Calculated properties

a-HfO2 (6.7 F/nm²), surface Hf atom (bonded to 6 O, and to Cl of the adsorbate; 3.9 Å below the adsorbate-free surface's top heavy atom) beside intact adsorbed TiCl4, adsorbate coverage of 0.84 per nm² by PBEsol ΔSCF on r2SCAN+rVV10 geometries (remark: its lab check passed, but had no case like this; one small patch, and a learned potential made the glass; the surface is metastable, as it has a lower form; a bond of the surface opens; less sure for a transition metal in a compound) -> Hf 4f7/2 core-level shift with respect to the substrate line 0.49 eV